Simulation summary

* amorphous Al2SiO5, one N2 molecule: PBE0-D3(BJ) on r2SCAN+rVV10 geometries (remark: not checked against measurements; a learned potential made the glass; in some cells a lower path may be missing, or counted from a lower form of the glass, or the top is approximate, as no saddle converged) migration barrier from the lowest-energy site to the highest saddle point on the most favorable path through the glass, median across 5 simulation cells 2.71 eV
* a-SiCN:H with 21 at.% H (modeled as Si$_{46}$N$_{32}$C$_{26}$H$_{28}$), one Kr atom: r2SCAN+rVV10 (remark: not checked against measurements; the glass is a bond-switching model; in some cells counted from a lower form of the glass) migration barrier from the lowest-energy site to the highest saddle point on the most favorable path through the glass, median across 5 simulation cells 3.13 eV, median ZPE-corrected diffusion barrier over 5 cells, from the most stable site to the highest point of the easiest path through the amorphous network 3.13 eV
* a-SiBCN containing 8 at.% H (Si$_{28}$B$_{24}$N$_{54}$C$_{8}$H$_{10}$ cell), one NH3 molecule, at one cell's bottleneck, in a ring of 6 Si, 3 B, 2 C and 7 N atoms, centred 1.44 Å from the nearest atom of the undisturbed glass, closest contact N to H 1.99 Å: r2SCAN+rVV10 (remark: not checked against measurements; the glass is a bond-switching model; for the intact gas, which may also react with the glass; counted from a lower form of the glass) E$_{a}$ for diffusion (highest transition state on the easiest route through the glass vs. the most stable site) 3.11 eV
* hydrogenated amorphous silicon, with 10% H (modelled as H12Si108), one NH3 molecule: PBE0-D3(BJ) on r2SCAN+rVV10 geometries (remark: not checked against measurements; a learned potential made the glass; for the intact gas, which may also react with the glass; in some cells the gas only turns or shifts at the saddle, or the barrier is only a lower bound for its path, or a lower path may be missing, or the top is approximate, as no saddle converged, or what the saddle joins is unconfirmed, or another electronic state may be lower, or counted from a lower form of the glass) migration barrier from the lowest-energy site to the highest saddle point on the most favorable path through the glass, median across 5 simulation cells 4.00 eV
* non-crystalline AlN, one Ar atom: r2SCAN+rVV10 (remark: not checked against measurements; a learned potential made the glass; in some cells a lower path may be missing, or one of the path's saddles is unconfirmed, so the barrier may be too low, or counted from a lower form of the glass) migration barrier from the lowest-energy site to the highest saddle point on the most favorable path through the glass, median across 5 simulation cells 4.97 eV, median ZPE-corrected diffusion barrier over 5 cells, from the most stable site to the highest point of the easiest path through the amorphous network 4.97 eV
* non-crystalline Si$_{4}$O$_{5}$N$_{2}$, one NO molecule, at the bottleneck of one cell, ring of 8 Si, 3 N and 5 O atoms, centered 1.97 Å from the nearest atom of the unperturbed glass, shortest contact O–O 2.41 Å: r2SCAN+rVV10 (remark: not checked against measurements; a learned potential made the glass; the search can miss sites where the gas takes an electron or reacts; a structure isn't fully relaxed) E$_{a}$ for diffusion (highest transition state on the easiest route through the glass vs. the most stable site) 0.96 eV
* organosilicate glass (SiCOH) with CH3/Si = 1/3 (Si$_{30}$C$_{10}$O$_{55}$H$_{30}$ model), one NO molecule, closest guest–host pair N···H at 2.37 Å, in one cell's bottleneck centred 1.45 Å from the nearest atom of the glass without the guest: r2SCAN on r2SCAN+rVV10 geometries (remark: not checked against measurements; the glass is a bond-switching model; the search can miss sites where the gas takes an electron or reacts; a lower site may be missing) E$_{a}$ for diffusion (highest transition state on the easiest route through the glass vs. the most stable site) 0.63 eV